Simulation summary

Task: estimate the r²SCAN with spin–orbit coupling result for O12 Th1 Tl2 U3 [R$\bar{3}$m, no. 166].
Answer: VB spin splitting 0.00 meV, valence-band spin-splitting constant 0.00 eV Å, conduction-band spin splitting 0.00 meV and SOC-induced spin-splitting parameter α (conduction band) 0.00 eV Å

Task: estimate the r²SCAN with spin–orbit coupling result for Cl4 I3 Nb3 S1 [P3m1, no. 156].
Answer: VB spin splitting 23 meV, valence-band spin-splitting constant 0.09 eV Å, conduction-band spin splitting 3 meV and SOC-induced spin-splitting parameter α (conduction band) 0.08 eV Å

Task: estimate the r²SCAN with spin–orbit coupling result for O6 Pa1 Sb1 Tl2 [Fm$\bar{3}$m, no. 225].
Answer: VB spin splitting 0.00 meV, valence-band spin-splitting constant 0.00 eV Å, conduction-band spin splitting 0.00 meV and SOC-induced spin-splitting parameter α (conduction band) 0.00 eV Å

Task: estimate the r²SCAN with spin–orbit coupling result for GeAsP [C2].
Answer: VB spin splitting 14 meV and conduction-band spin splitting 24 meV

Task: estimate the r²SCAN with spin–orbit coupling result for Ba2 Mo1 O6 Zn1 [Fm$\bar{3}$m, no. 225].
Answer: VB spin splitting 0.00 meV, valence-band spin-splitting constant 0.00 eV Å, conduction-band spin splitting 0.00 meV and SOC-induced spin-splitting parameter α (conduction band) 0.00 eV Å

Task: estimate the r²SCAN with spin–orbit coupling result for F4 N1 O3 Rb1 Te1 [P$\bar{1}$, no. 2].
Answer: VB spin splitting 0.00 meV, valence-band spin-splitting constant 0.00 eV Å, conduction-band spin splitting 0.00 meV and SOC-induced spin-splitting parameter α (conduction band) 0.00 eV Å

Q: What does r²SCAN with spin–orbit coupling give for Bi1 In1 Ni2 Zr2 [I$\bar{4}$2d, no. 122]?
A: The VB spin splitting is 0.00 meV, the conduction-band spin splitting is 14 meV and the SOC-induced spin-splitting parameter α (conduction band) is 0.34 eV Å.

Q: What does r²SCAN with spin–orbit coupling give for Zn(HF)2(AsF6)2 [P-1]?
A: The VB spin splitting is 0.00 meV, the valence-band spin-splitting constant is 0.00 eV Å, the conduction-band spin splitting is 0.00 meV and the SOC-induced spin-splitting parameter α (conduction band) is 0.00 eV Å.

Q: What does r²SCAN with spin–orbit coupling give for Ca1 Cd1 F6 Hg1 [P4$_{2}$nm, no. 102]?
A: The VB spin splitting is 13 meV and the conduction-band spin splitting is 0.00 meV.

Task: estimate the r²SCAN with spin–orbit coupling result for Ag1 B1 O4 Si1 [I$\bar{4}$, no. 82].
Answer: VB spin splitting 66 meV and conduction-band spin splitting 0.00 meV

Q: What does r²SCAN with spin–orbit coupling give for C$_{11}$H$_{17}$ClPd [P$\bar{1}$, no. 2]?
A: The VB spin splitting is 0.00 meV, the valence-band spin-splitting constant is 0.00 eV Å, the conduction-band spin splitting is 0.00 meV and the SOC-induced spin-splitting parameter α (conduction band) is 0.00 eV Å.

Task: estimate the r²SCAN with spin–orbit coupling result for As1 Au1 O4 [Cc, no. 9].
Answer: VB spin splitting 85 meV and conduction-band spin splitting 4 meV

Q: What does r²SCAN with spin–orbit coupling give for As1 Cu1 O4 [C2/m, no. 12]?
A: The VB spin splitting is 0.00 meV, the valence-band spin-splitting constant is 0.00 eV Å, the conduction-band spin splitting is 0.00 meV and the SOC-induced spin-splitting parameter α (conduction band) is 0.00 eV Å.

Q: What does r²SCAN with spin–orbit coupling give for Ge1 S5 Y2 [P2$_{1}$/c, no. 14]?
A: The VB spin splitting is 0.00 meV, the valence-band spin-splitting constant is 0.00 eV Å, the conduction-band spin splitting is 0.00 meV and the SOC-induced spin-splitting parameter α (conduction band) is 0.00 eV Å.

Task: estimate the r²SCAN with spin–orbit coupling result for Ba6 Pd1 S5 [C2/m, no. 12].
Answer: VB spin splitting 0.00 meV, valence-band spin-splitting constant 0.00 eV Å, conduction-band spin splitting 0.00 meV and SOC-induced spin-splitting parameter α (conduction band) 0.00 eV Å

Q: What does r²SCAN with spin–orbit coupling give for C$_{6}$H$_{16}$Cl$_{2}$N$_{12}$O [Cmc2$_{1}$, no. 36]?
A: The VB spin splitting is 1 meV and the conduction-band spin splitting is 0.00 meV.

Task: estimate the r²SCAN with spin–orbit coupling result for LiSr2InBr6 [R3].
Answer: VB spin splitting 17 meV, conduction-band spin splitting 0.00 meV and SOC-induced spin-splitting parameter α (conduction band) 0.06 eV Å

Task: estimate the r²SCAN with spin–orbit coupling result for Ba3 S7 Th1 [Imm2, no. 44].
Answer: VB spin splitting 0.00 meV and conduction-band spin splitting 0.00 meV

Q: What does r²SCAN with spin–orbit coupling give for K1 N7 P4 [Pnma, no. 62]?
A: The VB spin splitting is 0.00 meV, the valence-band spin-splitting constant is 0.00 eV Å, the conduction-band spin splitting is 0.00 meV and the SOC-induced spin-splitting parameter α (conduction band) is 0.00 eV Å.

Q: What does r²SCAN with spin–orbit coupling give for Ba1 S5 Y2 Zn1 [I4/mcm, no. 140]?
A: The VB spin splitting is 0.00 meV, the valence-band spin-splitting constant is 0.00 eV Å, the conduction-band spin splitting is 0.00 meV and the SOC-induced spin-splitting parameter α (conduction band) is 0.00 eV Å.

Q: What does r²SCAN with spin–orbit coupling give for Ac2 F4 S1 [R$\bar{3}$m, no. 166]?
A: The VB spin splitting is 0.00 meV, the valence-band spin-splitting constant is 0.00 eV Å, the conduction-band spin splitting is 0.00 meV and the SOC-induced spin-splitting parameter α (conduction band) is 0.00 eV Å.

Task: estimate the r²SCAN with spin–orbit coupling result for In2 K2 O1 Sb2 [C2/m, no. 12].
Answer: VB spin splitting 0.00 meV, valence-band spin-splitting constant 0.00 eV Å, conduction-band spin splitting 0.00 meV and SOC-induced spin-splitting parameter α (conduction band) 0.00 eV Å

Task: estimate the r²SCAN with spin–orbit coupling result for As1 Sb3 Sr6 [P2$_{1}$/c, no. 14].
Answer: VB spin splitting 0.00 meV, valence-band spin-splitting constant 0.00 eV Å, conduction-band spin splitting 0.00 meV and SOC-induced spin-splitting parameter α (conduction band) 0.00 eV Å

Task: estimate the r²SCAN with spin–orbit coupling result for K1 Sc1 Se2 [R$\bar{3}$m, no. 166].
Answer: VB spin splitting 0.00 meV, valence-band spin-splitting constant 0.00 eV Å, conduction-band spin splitting 0.00 meV and SOC-induced spin-splitting parameter α (conduction band) 0.00 eV Å